[r2SCAN+rVV10] hydroxylated (-111) face of monoclinic-phase ZrO2 bearing 4.5 bridging OH groups per square nanometer, surface O atom (bonded to Zr, and to Hf of the adsorbate; 0.7 Å above the adsorbate-free surface's top heavy atom; one of 2 alike) beside the adsorbed product of the step O-H* + O-HfCl3* → (O)2HfCl2* + HCl (earlier: HfCl4 binds at O-H and loses Cl as HCl), coverage 0.75 per nm² (remark: the product may have lower forms): bond length O-Zr = 1.94 Å, bond length O-Hf (to the adsorbate) = 1.99 Å